DFT results

| Crystal | Space group | Case | Method | Result |
|---|---|---|---|---|
| InSc2YC | #123 | - | DFT (PBEsol) | electronic density of states near the Fermi level (within about 0.2 eV) 0.221 states/eV per atom; Hill-averaged shear modulus G_H 78.19 GPa; Hill-averaged Young's modulus 184.9 GPa; stiffness matrix element C11 204.3 GPa; stiffness matrix element C12 56.27 GPa; stiffness matrix element C13 33.74 GPa |
| Mo2As3 | #12 | +2% axial strain in the [001] direction | r2SCAN meta-GGA | cell volume per atom 17.6 Å³ per atom |
| Zn2BaO3 | #71 | - | optB88-vdW | theoretical bandgap 1.57 eV |
| CrTiMo2N4 | #74 | - | PBEsol+DMFT | largest paramagnetic-state d-shell local moment at long times 2.698 μ_B; highest instantaneous on-site magnetic moment of the d electrons 2.963 μ_B |